Calculated properties

According to PBEsol on HSE06 bands + SOC, zincblende aluminium antimonide has an electron mobility at 300 K (mean over directions) of 344.6 cm²/(V s) and a hole mobility at 300 K (mean over directions) of 463.4 cm²/(V s). As measured, AlSb (F-43m) has an electron mobility of 200 cm²/(V s) (cubic, 300 K) and a hole mobility of 0.04 m²/(V s) (zincblende, 298 K).